Computed values

LDA run on RuNi (P4/mmm) finished: theoretical energy band gap = 0.00 eV
B3PW91 run on PTO (Pm-3m), using the PbZrO3 cell parameters finished: theoretical energy band gap = 3.07 eV
HSE06@PBE run on aluminum monoselenide, 2D sheet, uniaxial Δa/a_0 = -0.75%, with a the shortest lattice vector finished: theoretical energy band gap = 2.35 eV
GW (G0W0 from PBE) run on ordered W0.5Mo0.5Te2 (P-6m2), external pressure of 1 GPa finished: theoretical energy band gap = 0.94 eV
PBE0@PBE run on aluminum oxide (R-3), -0.8% equibiaxial strain in (0001) finished: theoretical energy band gap = 8.52 eV; vs measured: unstrained Al2O3 (phase not stated): band gap 8.8 eV
GGA-PBE run on cubic BTO (Pm-3m), +2% equibiaxial strain in (001) finished: theoretical energy band gap = 1.64 eV; vs measured: unstrained BaTiO3 (Pm-3m): band gap 3.41 eV (thermal gap from high-temperature equilibrium conductivity (above 600 C), conductivity minimum vs PO2)
vdW-DF2 run on ordered Sn0.75Si0.25O2 (R-3), +2.4% biaxial strain in (0001), no Poisson relaxation finished: theoretical energy band gap = 0.73 eV
r²SCAN run on RhRu9 (P-6m2), +2.4% equibiaxial strain in (0001) finished: theoretical energy band gap = 0.00 eV